Simulation summary

* In$_3$GaPAs$_3$ in R3m, no. 160, uniaxial strain ∥ [11$\bar{2}$0]: +3%: GGA-PBEsol volume 26.5 Å3/atom
* BeGa2O4 in P21/m, +3.6% biaxial strain in the (001) plane: GGA-PBE volume 12.0 Å3/atom
* KNbSe3 in R3m: revPBE volume 29.2 Å3/atom
* Hg$_4$ZnSe$_5$ in R3m, no. 160, ε$_{biax}$ = -1% in the (0001) plane: Stillinger-Weber (force field) volume 26.6 Å3/atom